First-principles data

Pt3Ba4Si20 (Pm-3n) / r2SCAN / volumetric mass density: 5.05 g/cm3 / formation energy with respect to competing phases: 5 meV per atom / E_coh: 4.81 eV/atom / DOS(EF): 0.44 per eV per atom
Os3WZrY (P63mc) / r2SCAN / magnetic moment per atom: 0.0 μ_B/atom
Cu21Mn3Si3O32P5 (P1) / r2SCAN / volumetric mass density: 5.10 g/cm3 / formation energy with respect to competing phases: 135 meV per atom / E_coh: 4.76 eV/atom
Na6Zr14N21 (P-3) / r2SCAN / B0: 128 GPa
SrLi2SiO4 (P3121) / HSE06 / ΔHf: -2.8 eV/atom
Pt (P63/mmc) / r2SCAN, harmonic / lowest zone-center optical phonon frequency from r2SCAN (imaginary modes shown as negative): 18 1/cm / ω_max(Γ) (r2SCAN, no LO-TO splitting): 185 1/cm / DFT (r2SCAN) frequency of the lowest-lying period-doubling lattice mode (imaginary taken as negative): 13 1/cm / wavenumber of the largest imaginary mode at the r²SCAN level (written as negative, 0 if absent): 0 1/cm / maximum phonon frequency (r2SCAN): 191 1/cm / average phonon frequency (r2SCAN): 113 1/cm
Hf3Bi2Rb2S10 (C2/m) / r2SCAN+rVV10 / cell volume per atom: 28 Å³/atom
Au21Ag12Pt2Pd (P-3m1), (0001) surface / RPBE / RPBE adsorption energy of H: 0.15 eV
V2Ni2O7 (P-3) / r2SCAN+rVV10 / B0: 94 GPa
Hf7Sr16PoO32 (P-1), without spin polarization / PBE0 / cell volume per atom: 15 Å³/atom
ZnIrY (Pnma), V_Zn^0 center / r2SCAN / change in total supercell magnetisation on introducing a vacancy: 0.00 Bohr magnetons
In3O2(OH)4F (P21) / HSE06+D3 / ΔHf: -1.5 eV/atom